Calculated properties

When CuAuAg4 (C2/m) is calculated with DFT (r2SCAN) (remark: without LO-TO splitting), the maximum zone-center phonon frequency (no LO-TO splitting) is 183 cm⁻¹. We ran DFT (PBEsol) on Hg3Cd5S5Se3 (P3m1) (at the lattice parameters of Hg3Zn5S5Se3) (remark: doubtful: the gap is so narrow that the bands may be crossed or inverted) and found that its calculated minimum vertical band gap is 0.032 eV. When Ag2CuSiTe4 (I-42m) (ε_[001] = +2%, uniaxial) is calculated with DFT (LDA), the D(E) averaged from about 0.2 eV below to about 0.2 eV above EF is 0.474 states/eV per atom. We ran DFT (PBEsol) on CsRb2KI4 (Cmmm) and found that its E_form is -1.65 eV atom⁻¹. When AgCu5 (P4/mmm) (at 5 GPa) is calculated with EAM (force field), the softest optical mode frequency at q = 0 (negative if unstable) is 84.35 cm⁻¹. When K2Ag2ThS4 (C2/m) (+0.8% uniaxial strain along [100]) is calculated with DFT (PBEsol), the atomic volume is 24.4 Å3/atom. When Nb2VMn3 (P4/mmm) (+3% (110) biaxial strain, out-of-plane dimension fixed) is calculated with MACE-MPA-0 (machine-learned potential), the softest optical mode frequency at q = 0 (negative if unstable) is 74.27 cm⁻¹. When GeSi10C (P3m1) (biaxially strained by -3% in the (0001) plane) is calculated with DFT (r2SCAN), the strain energy is 25.08 meV per atom and the average in-plane stress (tensile positive) is -7.464 GPa. We ran DFT (r2SCAN) on K2BaSrI6 (R3) (biaxially strained by -1% in the (0001) plane) and found that its out-of-plane strain ε⊥ for the (0001) orientation is 1.395 %. When GaAl3N2Bi2 (Cmm2) (at the lattice parameters of GaAl3N2Sb2) is calculated with DFT (PBEsol), the D(E) averaged from about 0.2 eV below to about 0.2 eV above EF is 0.235 states/eV per atom. We ran optB88-vdW on chalcopyrite CuGaSe2 and found that its softest optical mode frequency at q = 0 (negative if unstable) is 45.06 cm⁻¹. We ran rVV10 on YFI2 (P6_3/mmc) and found that its atomic volume is 28.3 Å3/atom. We ran SevenNet-0 (machine-learned potential) on Cs3Cl2I (P-3m1) and found that its atomic volume is 48.4 Å3/atom. When Ge2Te3Se (Cm) is calculated with rVV10, the E_form is 0.01 eV atom⁻¹. When Y2ZnGa (P4/mmm) is calculated with DFT (PBEsol), the compression modulus is 70 GPa. When CuCoZnGa (F-43m) is calculated with hybrid DFT (HSE06), the net magnetization is 0.42 μB per atom. We ran BEEF-vdW on Rb4ZnP2 (R-3m) and found that its E_form is -0.40 eV atom⁻¹. We ran DFT (r2SCAN) on LaRhGa3 (I4mm) and found that its atomic volume is 19.8 Å3/atom. We ran DFT (r2SCAN) on CaRuNiO6 (P312) (remark: without LO-TO splitting) and found that its maximum zone-center phonon frequency (no LO-TO splitting) is 708 cm⁻¹. We ran MACE-MPA-0 (machine-learned potential) on BaMnSnSb (Cmcm) and found that its softest optical mode frequency at q = 0 (negative if unstable) is 38.01 cm⁻¹. When ScInAl2N4 (P-4m2) (at 5 GPa) is calculated with hybrid DFT (HSE06), the calculated minimum vertical band gap is 3.403 eV. We ran HSE12 on BaSrPtI (P2_1/m) and found that its atomic volume is 35.8 Å3/atom. We ran TPSS on L12 MnNi3 (uniaxial ε_[110] = +2%, ε⊥ = 0) and found that its D(E) averaged from about 0.2 eV below to about 0.2 eV above EF is 0.821 states/eV per atom, its average vF is 3.065 10⁵ m/s, its degree of spin polarisation around EF is 0.09 % and its max. atomic spin moment ms is 3.379 μ_B. Experiment gives unstrained MnNi3 (Pm-3m) an ordered moment of 3.2 μB (for Mn, ordered alloy). When YTeBr (Pmmn) is calculated with HSE06+D3, the calculated minimum vertical band gap is 2.189 eV.